Pd2Bi in No. 189, (10-10) slab, 13.3 Å thick
functional: r2SCAN+SOC
density of states within about 0.2 eV of the Fermi level: 0.455 states/eV per atom

Sc2N in No. 186
functional: optPBE-vdW
density of states within about 0.2 eV of the Fermi level: 0.798 states/eV per atom

SmNi2Sb2 in No. 129
functional: HSE06
remark: not the ground state
density of states within about 0.2 eV of the Fermi level: 0.421 states/eV per atom
spin polarisation near the Fermi level: 13.20 %
largest spin moment on one atom: 5.825 μB

Sr2MgNiIn6 in No. 164, (10-10) slab, 6.0 Å thick
functional: GGA-PBEsol
remark: doubtful
density of states within about 0.2 eV of the Fermi level: 0.665 states/eV per atom

PdCu3, film, in (100) orientation,, thickness ≈ 7 Å, Li substituted for the outermost Cu
functional: SG4
density of states within about 0.2 eV of the Fermi level: 0.403 states/eV per atom

TaMnGe in P-62m, (10-10) surface, 11.1 Å film
functional: HSE12s
density of states within about 0.2 eV of the Fermi level: 0.320 states/eV per atom
spin polarisation near the Fermi level: 3.22 %
largest spin moment on one atom: 4.055 μB

TiMo3 in No. 65, (0 1 0) slab, 6.7 Å thick
functional: TASK
density of states within about 0.2 eV of the Fermi level: 1.159 states/eV per atom

Mn2CoAl2B2 in No. 65
functional: HSE06
remark: doubtful: the run may have ended in a false, metastable or unconverged electronic or spin state
density of states within about 0.2 eV of the Fermi level: 0.185 states/eV per atom
spin polarisation near the Fermi level: 18.16 %
largest spin moment on one atom: 0.919 μB

NbPd2Al3 in No. 123
functional: WC
density of states within about 0.2 eV of the Fermi level: 0.335 states/eV per atom

V6Au in No. 148, (10-10) slab, 16.1 Å thick
functional: r²SCAN
density of states within about 0.2 eV of the Fermi level: 1.024 states/eV per atom

CuHfP2 in No. 129
functional: HSEsol
density of states within about 0.2 eV of the Fermi level: 0.256 states/eV per atom

BaCuSi in No. 198, (0 0 1) slab, 9.8 Å thick
functional: r2SCAN+SOC
density of states within about 0.2 eV of the Fermi level: 0.567 states/eV per atom